Crystal; Case; Method; Remark; Log10 of the uptake rate on TiN(100) over that on SiO2 (250 °C); Log10 of the uptake rate on TiN(100) over that on SiO2 (400 °C)
clean TiN(100) vs. a-SiO2 with 4.1 OH/nm²; "initial uptake of MoCl5 after the inhibitor butyl(dimethylamino)dimethylsilane (100 Pa; a full layer wherever it stays), precursor pressure at the surface 10 Pa"; transition-state theory on optB88-vdW//r2SCAN+rVV10 (no better than guessing on published processes); "r2SCAN+rVV10 missed its lab check on sticking probabilities; first steps on ideal surfaces, not a film's selectivity; one patch of a glass that a learned potential made; the slab has a lower form; this approach missed its lab check on selectivity; uptake on SiO2 is rough; uptake on TiN(100) may be too high"; 8.8; 7.8